Within HSE, Zn_i diffusion in rhombohedral LaAlO3 (2+ charge state) is found to have a three-dimensional migration energy of 0.89 eV.
Within RPA+ on r2SCAN's orbitals, K migration by the interstitial mechanism in ZnS (zinc-blende, charge +1) (remark: The lowest form's or the saddle's largest moves, in the smaller cell and then in HSE06, add up to over 0.8 Å, so HSE06's value is less sure; this method missed its lab check) is found to have a three-dimensional diffusion barrier of 0.29 eV.